Simulation summary

According to HSE06, Pb3(BO3)2 (P-1) has a ΔHf of -1.7 eV/atom.
According to r2SCANh, La4Sb2O9 (P1) has a ΔHf of -2.9 eV/atom.